Calculated properties

Compound & Space group & Case & Theory & Remark & Result \\
\hline
OH-terminated m-HfO$_{2}$(001) (7.6 bridging OH nm⁻²) & - & surface O atom (bonded to 2 Hf, and to Hf of the adsorbate; 0.2 Å below the adsorbate-free surface's top heavy atom) beside the adsorbed product of the step O-H* + O-Hf(C5H5)(NMe2)2* → (O)2Hf(C5H5)(NMe2)* + HNMe2 (earlier: HfCp(NMe2)3 binds at O-H and loses NMe2 as HNMe2), adsorbate coverage of 0.95 per nm² & PBEsol ΔSCF on r²SCAN+rVV10 geometries & its lab check passed, but had no case like this; the product may have lower forms & core-level O 1s binding energy (from the vacuum level of the adsorbate-free surface, calibrated to one measured line) 535.89 eV; core-level O 1s binding-energy shift (relative to the substrate's own line) 0.48 eV \\
gallium(III) nitride (GaN) & - & P atom occupying a N lattice site neighboring a P atom occupying a N lattice site, charge +1, spin 1/2, about Cs symmetry, nucleus: P with 4 Ga at 2.23 to 2.29 Å, part of the defect and with the most spin, mean of 2 alike & r²SCAN on HSE06 geometries & this charge is never the stable one; the isotropic part lacks core polarization & isotropic ³¹P hyperfine coupling a 189 MHz; axial ³¹P hyperfine coupling b (A∥ = a + 2b) 111 MHz \\
bismuth at the Σ3 (110) twist boundary in body-centered cubic molybdenum & - & one impurity atom per 0.84 nm² & r2SCAN meta-GGA & not checked against measurements & free-surface segregation energy from a substitutional site in bulk Mo (negative if bound) (solute at its most stable site on either fracture surface) -4.16 eV \\
F diffusion along the Σ13 (431)[-111] symmetric tilt grain boundary in bcc W & - & - & RPBE & the same calculation in r2SCAN missed its lab check & activation energy including any defect formation (along [-111]) 0.59 eV; activation energy including any defect formation (along [2-57]) 2.12 eV; activation energy in the easiest direction minus the bulk's -0.55 eV; activation energy in the easiest direction minus the bulk's, plus the segregation energy -3.16 eV \\
sapphire (aluminum oxide) & - & Ge atom occupying an Al lattice site neighboring a Si atom occupying an Al lattice site, charge -2, C3 symmetry, local vibrational mode: the 2nd highest of 2 & HSE06 at r²SCAN's lattice & its lab check passed, but had no case like this; may lie within the host's longitudinal optical band & harmonic wavenumber 914 cm-1 \\
abstraction reaction Nb(CH$_{3}$O)$_{5}$ + NH$_{2}$ → Nb(CH$_{3}$O)$_{4}$(HCHO) + NH$_{3}$ in the gas phase & - & - & transition-state theory with Eckart tunneling on ωB97M-V//ωB97X-D3(BJ) & not checked against measurements; overstated, as the saddle lies below the reactants & log10 of the reaction probability per collision (100 °C, high-pressure limit) -3.0; log10 of the reaction probability per collision (200 °C, high-pressure limit) -3.4; log10 of the reaction probability per collision (300 °C, high-pressure limit) -3.6; log10 of the reaction probability per collision (400 °C, high-pressure limit) -3.8 \\
hydroxylated anatase TiO2(001), with 4.7 terminal OH per nm² & - & C atom (bonded to 3 H and Si; one of 3 alike) of intact adsorbed trimethyl(pyrrolidino)silane, coverage 0.78 per nm² & PBEsol ΔSCF on r²SCAN+rVV10 geometries & its lab check passed, but had no case like this; the real surface's full reconstruction is left out; at best metastable, as a reacted form is lower & core-level C 1s binding energy (from the vacuum level of the adsorbate-free surface, calibrated to one measured line) 289.37 eV \\
scission of surface-bound Hf(HI)NI into surface-bound HfNI and HI on the Hf/N termination of HfN(100) & - & - & optB88-vdW//rev-vdW-DF2 & the same calculation in rev-vdW-DF2 missed its lab check; a lower path, on which other bonds change too, may exist; freeing the products takes more than this barrier; the saddle is mainly another motion than the bond's breaking; a reactant or product has no intact minimum & activation barrier from the adsorbed reactant 0.29 eV \\
AlCl3 adsorbed on Al/Ni-terminated NiAl(110) precovered with 2.4 acac per nm² & - & 1.64 nm² cell, acac: acetylacetonate & optB88-vdW//rev-vdW-DF2 & the same calculation in rev-vdW-DF2 missed its lab check on clean surfaces; the clean surface's cell may differ in width & change in adsorption energy from the clean surface (positive if weaker) -0.17 eV \\
self-trapped holes (a peroxide at charge +2) in amorphous Ga-Zn oxide (Ga:Zn = 1:1) & - & - & HSE06 hybrid DFT & a learned potential made the glass; not checked against measurements, and a related check on crystals missed & standard deviation over sites at the top of the valence band of the transition level (+2/0) 0.24 eV; standard deviation over sites at the top of the valence band of the transition level above valence band (+2/0) 0.21 eV \\
the reaction Si2Cl6* → 2 SiCl3* on Si-terminated CoSi2(111) precovered with 0.7 iPr-dad per nm² & - & 1.49 nm² cell, iPr-dad: 1,4-diisopropyl-1,4-diazabutadiene & rev-vdW-DF2 & this method missed its lab check on clean surfaces' barriers; only an estimate, as no saddle converged; the clean surface's cell may differ in width; the clean surface's value is doubtful & energy of the transition state less that on the clean surface, both relative to the gas -0.61 eV \\
(0001)-oriented wurtzite-phase ZnO, surface-hydroxylated to 5.6 bridging OH groups/nm² & - & O atom (bonded to O and 2 Zn of the surface) of adsorbed atomic O, adsorbate coverage of 0.92 per nm² & r²SCAN ΔSCF on r²SCAN+rVV10 geometries & the slab has an unscreened polarization field; a bond of the surface opens; less sure, as electrons probably drifted into a level that the hole pulls down & final-state (screening) part of the O 1s shift (relative to the substrate's own line) 0.61 eV \\
gaseous Mo(NH3) & - & name: amminemolybdenum & binary-encounter-Bethe (BEB) theory on G0W0 levels//ωB97X-D3(BJ) & not checked against measurements; a ground state's spin is unsure & total electron-impact ionization cross section at 50 eV 11.9 Å²; total electron-impact ionization cross section at 70 eV 11.9 Å²; total electron-impact ionization cross section at 100 eV 11.1 Å²; total electron-impact ionization cross section at 200 eV 8.50 Å²; total electron-impact ionization cross section at 500 eV 4.88 Å²; total electron-impact ionization cross section at 1000 eV 2.93 Å² \\
aluminum nitride (AlN) & - & S atom occupying a N lattice site neighboring a Si atom occupying an Al lattice site, charge +1, spin 1/2, about Cs symmetry, nucleus: Al with 4 N at 1.88 to 1.91 Å, 3.17 Å from the atom with the most spin, mean of 2 alike & PBEsol on HSE06 geometries & the isotropic part lacks core polarization & isotropic ²⁷Al hyperfine coupling a 23.2 MHz; axial ²⁷Al hyperfine coupling b (A∥ = a + 2b) 1.40 MHz \\
reduced-density amorphous InGaZnO$_{4}$ (ρ = 4.75 g cm⁻³) & - & O atom (bonded to 2 In and 1 Ga; 3.92 Å from the defect) at an O vacancy (charge +2; the missing O was bonded to 3 In and 1 Ga; nearest metals In at 2.0 Å, In at 2.2 Å, Ga at 2.4 Å, In at 2.8 Å and Zn at 3.6 Å) & r2SCAN meta-GGA & not checked against measurements; a learned potential made the glass; includes a lasting rearrangement of the glass; without the cell's charged background, about 0.2 eV higher per unit of positive charge; with the core hole its sign may differ & initial-state O 1s binding-energy shift (relative to its element's mean in the defect-free film) -0.17 eV; initial-state O 1s binding-energy shift (relative to the same atom without the defect) 0.21 eV \\
otherwise H-saturated Si(001)(2×1) containing rebonded SB steps & - & reaction SbH3(g) → SbH2* + H* (dissociative adsorption) at the two atoms of the upper terrace's last dimer (bare Si and bare Si), in-plane supercell area 4.73 nm² & RPBE//r²SCAN+rVV10 & r2SCAN+rVV10 missed its lab check on barriers; a barrierless path may exist; a lower path may exist & activation barrier (from the adsorbed state) 0.13 eV; transition-state energy (relative to the separated reactants) 0.17 eV; reverse barrier 2.27 eV; overall barrier (largest rise from any state to a later one) 0.17 eV \\
a 6-atom Al cluster on α-cristobalite SiO2(101) with 2.4 OSiMe3 and 2.4 OH per nm² & - & lowest form found, unreacted with the surface & r²SCAN+rVV10 & this method missed its lab check; may include a change of the surface itself; an atom lies within the surface; includes the cost of raising sunken adatoms to the surface; rests on an intact structure that is metastable against reacting with the surface & binding energy per atom against isolated adatoms (positive if bound) 1.36 eV; energy to detach one atom as an isolated adatom 2.12 eV \\
Co(CO)$_{3}$(NO)(ads) → Co(CO)$_{2}$(NO)(ads) + CO(ads) on CoAl(110) (Al/Co termination, Al precoverage 14.3 nm⁻²) & - & slab cell with a surface area of 0.91 nm² & optB88-vdW//rev-vdW-DF2 & the same calculation in rev-vdW-DF2 missed its lab check on clean surfaces' barriers; the surface itself rearranges; the layer rearranges into a lower form than its reference; an adsorbed state may be short-lived; only an estimate, as no saddle converged & activation barrier from the adsorbed reactant 0.21 eV \\
acid hydrolysis of the Ti–O bond in the TiO$_{2}$ cluster model Ti(OH)$_{3}$-OTi(OH)$_{3}$ by aqueous H$_{3}$O⁺ & - & hydrolysis reaction, 3 additional explicit waters, etchant concentration 1 mol/L & ωB97M-V/SMD//B3LYP-D4 & this method missed its lab check; the change with temperature is unreliable; the metal has fewer neighbors than in many solids, so may react far more easily than its film; the metal may hold too few waters; ωB97M-V's barriers on metals are below measured ones; forms with a further bridge, which can be much lower, were left out & Gibbs energy barrier at 80 °C (largest rise from the reactants or any minimum reached first) 40.4 kJ/mol; log10 of the Eyring rate per bond in s⁻¹ (80 °C, 1 mol/L of etchant) 6.9; Gibbs energy barrier at 160 °C (largest rise from the reactants or any minimum reached first) 52.9 kJ/mol; log10 of the Eyring rate per bond in s⁻¹ (160 °C, 1 mol/L of etchant) 6.6 \\
Nb3Al & Pm-3n & free-standing 1.09 nm thick (111) film, 15 atomic layers, both faces Al-terminated, 300 K, current along [10-1] & RPBE on rescaled r²SCAN geometries & not checked against measurements & ballistic conductance per width 3.22 G₀/nm; ballistic conductance per cross-sectional area 0.227 ×10¹⁵ S/m²; ratio to the bulk's ballistic conductance per area 0.230; ratio to the bulk's conductivity (at the same constant relaxation time) 0.110 \\
rhombohedral Bi2Se3 & R-3m & Co on Bi's site & HSE06 hybrid DFT & a further charge may be stable; this method missed its lab check & highest stable charge 0.00 e; lowest stable charge -1 e \\
PH$_{3}$* dissociation to PH$_{2}$* + H* at the (111) surface of copper & - & - & rev-vdW-DF2 & - & P-H distance in the transition state (breaking bond) 2.04 Å; magnitude of the transition state's imaginary frequency (rigid slab) 857 cm-1; net Bader charge on the adsorbate in the transition state -0.13 e; zero-point correction to the forward barrier -0.12 eV \\
CuAu-I ordered InGaAs2 & P-4m2 & interstitial vanadium (V, which isn't a vacancy), an ordered alloy, in the lowest form on its migration path & HSE06 hybrid DFT & not checked against measurements & relaxation volume (charge +2, Fermi level at the valence band top) 12.1 Å³; relaxation volume (charge +2, Fermi level at the conduction band bottom) 45.4 Å³ \\
amorphous indium zinc oxide with an atomic In:Zn ratio of 2:1 & - & O atom (bonded to 2 In and 1 Zn at 1.93 to 2.22 Å), defect-free, melt-quenched sample 4 & HSE06 on r²SCAN geometries & such values missed their lab check; a learned potential made the glass & quadrupole coupling C_Q of ¹⁷O 4.24 MHz \\
Si-rich a-SiN:H with 13 at.% H (Si$_{52}$N$_{56}$H$_{16}$ model) & - & one HF molecule, site of lowest insertion energy in one supercell, nearest atom of the unperturbed glass 2.36 Å from its center, tightest contact H–N 1.64 Å & r²SCAN on r²SCAN+rVV10 geometries & not checked against measurements; the glass is a bond-switching model; for the intact gas, which may also react with the glass & solution energy (from the free gas, negative if bound) -0.38 eV \\
RuTi & Pm-3m & dissolved Hf, rich limits set by the pure elements or spontaneous vacancies, ignoring other compounds & RPBE on r²SCAN geometries & the same calculation in r2SCAN missed its lab check; may not be converged with the cell's size; this route is in doubt & equilibrium activation energy of diffusion by Ru vacancies, from its most stable site (Ru-rich) 9.82 eV; equilibrium activation energy of diffusion by Ru vacancies, from its most stable site (Ti-rich) 5.38 eV \\
polar orthorhombic (Pca21) Hf$_{0.25}$Zr$_{0.75}$O$_{2}$ with Ca on 3.12% of the cation sites and compensating vacancies on 1.56% of the O sites & - & 0 GPa, Zr$_{24}$Hf$_{7}$CaO$_{63}$ quasirandom supercell, single configuration & HSE06 on r²SCAN+rVV10 geometries & not checked against measurements & calculated band gap (counting any defect levels) 5.04 eV \\
rutile stannic oxide & P4$_{2}$/mnm & Fe atom occupying a Sn lattice site, spin-polarized, total moment 3 μB at charge state +1 and 4 μB at charge state 0 & HISS & a lower electronic state was found; such barriers missed their lab check, and real ones can be far lower & Marcus capture barrier (electron capture at charge +1) 1.65 eV; classical capture barrier from the configuration-coordinate curves (hole capture at charge 0) 0.00 eV; Marcus capture barrier (hole capture at charge 0) 0.00 eV \\
Pt-doped Σ11 (113)[1$\bar{1}$0] symmetric tilt grain boundary in fcc Rh & - & substitutional at the most open Rh site, one solute per 0.84 nm² & r2SCAN meta-GGA & this method missed its lab check & segregation energy from a substitutional site in bulk Rh (negative if bound) -0.11 eV \\
amorphous 3:1:2 indium-gallium-zinc oxide & - & O atom (neighbours Zn at 2.02 Å (which has 4 O), Zn at 2.02 Å (4 O), In at 2.08 Å (5 O), In at 2.10 Å (5 O); 2.67 Å from the defect) at an O vacancy (charge +2; the missing O was bonded to 4 In; nearest metals In at 2.0 Å, In at 2.3 Å, In at 2.4 Å, In at 2.4 Å and Ga at 3.3 Å) & r²SCAN with a full core hole & such values missed their lab check; a learned potential made the glass; includes a lasting rearrangement of the glass & shift of the onset of the O K-edge absorption (relative to the same atom without the defect) -1.44 eV; shift of the centroid of the O K-edge absorption (relative to the same atom without the defect) 0.17 eV \\
amorphous 2:1:3 indium-gallium-zinc oxide & - & O atom (bonded to 1 In, 1 Ga and 1 Zn at 1.82 to 2.10 Å), defect-free, melt-quenched sample 7 & HSE06 on r²SCAN geometries & such values missed their lab check; a learned potential made the glass & quadrupole coupling C_Q of ¹⁷O 5.21 MHz \\
Si atom dissolved interstitially in amorphous Ni$_{60}$Nb$_{40}$ & - & starting positions at the largest voids, after relaxation, mean over sites & PBEsol on r²SCAN geometries & not checked against measurements; a learned potential made the glass & solution energy (against bulk Si) -1.27 eV; solution energy at the easiest hop's saddle (against bulk Si) 0.13 eV \\